According to r2SCAN+rVV10, a slab model of the antipolar orthorhombic Pbca ZrO2 (010) surface (free-standing, 6 cation layers) (10.1 × 5.3 × 5.1 Å cell setting, -1.5% equibiaxial strain, adsorbate-free) (remark: not checked against measurements; the k-mesh can miss a band edge) has an electron affinity from the bulk CBM, averaged over both surfaces of 3.81 eV.
According to r2SCAN+rVV10, a free-standing Hf0.5Zr0.5O2 slab (parent phase: polar orthorhombic Pca21, orientation: (001), cation layers: 3) (polar axis along c, alternating Hf and Zr planes, 2 H2O adsorbed on each surface and 1 H⁺ transferred from the positive to the negative surface per 26 Å² cell) (remark: not checked against measurements; sensitive to the arrangement of H; the k-mesh can miss a band edge) has an electron affinity χ of the positively poled surface, referenced to the bulk conduction band minimum of 1.57 eV and an electron affinity from the bulk CBM at the negative polar surface of 1.10 eV.
At the one-shot HSE06 on r2SCAN+rVV10 orbitals and geometries level, a vacuum-separated HfO2 (001) slab containing 8 cation planes and constructed from the nonpolar orthorhombic structure (space group Pbcn) (indexed with a = 4.9 Å, b = 5.7 Å, c = 5.2 Å, no adsorbates) (remark: not checked against measurements; the k-mesh can miss a band edge) shows an electron affinity from the bulk CBM, averaged over both surfaces of 1.82 eV.
According to HSE06 on r2SCAN+rVV10 geometries, a self-supporting (101)-cut sheet of tetragonal anatase (I41/amd) TiO2 made up of 4 layers of cations (nothing adsorbed on either face) (remark: not checked against measurements; the k-mesh can miss a band edge) has an electron affinity from the bulk CBM, averaged over both surfaces of 4.81 eV.